Simulation summary

| Formula | Symmetry | Case | Method | Remark | Result |
|---|---|---|---|---|---|
| SnTe₈Zr₃ | P6₃mc, no. 186 | neutral Teᵢ, simulation box of 24 atoms | PBEsol | - | DOS within ~0.4 eV of EF 0.399 states/eV per atom |
| AgO₈Pd₄ | C2/m, no. 12 | - | AM05 | - | DOS within ~0.4 eV of EF 0.516 states/eV per atom |
| CaF2-type platinum dialuminide | - | Ir_Pt, 1/8 substitution | r2SCAN | - | DOS within ~0.4 eV of EF 0.386 states/eV per atom |
| CrIrO₈Sc₂ | Cmmm, no. 65 | Cl_O (next to 1 Cr and 2 Sc), 12.5% Cl doping | PBEsol | doubtful | DOS within ~0.4 eV of EF 0.381 states/eV per atom; total spin magnetic moment of the cell 0.056 μB; maximum spin magnetic moment on a single atom 1.381 μB |
| CrPd3Au2 | P2/m | - | HISS | - | DOS within ~0.4 eV of EF 0.207 states/eV per atom; maximum spin magnetic moment on a single atom 3.685 μB |
| Mn₃Nb₂Pd | P6₃/mmc, no. 194 | - | TM | - | DOS within ~0.4 eV of EF 0.959 states/eV per atom |
| Cu₂O₇Sr₃ | I4/mmm, no. 139 | Ca_Sr (9-fold site), 1/12 substitution | r2SCAN+D3(BJ)-ATM+SOC | - | DOS within ~0.4 eV of EF 0.483 states/eV per atom |
| Co₃Cu₇Pt₂ | P2/m, no. 10 | - | PBEsol | - | DOS within ~0.4 eV of EF 0.782 states/eV per atom; spin polarisation in the vicinity of the Fermi level -52.95 %; maximum spin magnetic moment on a single atom 1.753 μB; enthalpy of mixing ΔH_mix from the Cmmm end members Co₅Cu₇ and Pt₅Cu₇ -30.81 meV/atom |
| L12 TiAl3 | Pm-3m | - | PBEsol+SOC | - | DOS within ~0.4 eV of EF 0.558 states/eV per atom |
| Nb₅Se₄ | I4/m, no. 87 | - | GFN1-xTB (tight binding) | - | DOS within ~0.4 eV of EF 1.428 states/eV per atom |
| YbPdCu4 | F-43m | - | MVS | - | DOS within ~0.4 eV of EF 0.274 states/eV per atom |
| AgCl₄Cu₂ | P-42m, no. 111 | - | HSE06 | - | DOS within ~0.4 eV of EF 0.236 states/eV per atom; spin polarisation in the vicinity of the Fermi level -99.98 %; maximum spin magnetic moment on a single atom 0.362 μB |
| La2Ir3CoSi4 | P-4m2 | - | r2SCAN+rVV10 | - | DOS within ~0.4 eV of EF 0.446 states/eV per atom |
| Ba₃Ge₂Si₂ | Immm, no. 71 | As_Si, 1/10 substitution | r2SCAN | - | DOS within ~0.4 eV of EF 0.486 states/eV per atom |
| CoMgRuTa | F-43m, no. 216 | neutral Co_Mg, simulation box of 32 atoms | rVV10 | - | DOS within ~0.4 eV of EF 0.423 states/eV per atom; spin polarisation in the vicinity of the Fermi level -12.99 %; total spin magnetic moment of the cell 2.982 μB; maximum spin magnetic moment on a single atom 1.724 μB |
| Au₃Pd₇Zn₂ | Fmmm, no. 69 | - | vdW-DF3-opt1 | - | DOS within ~0.4 eV of EF 0.749 states/eV per atom |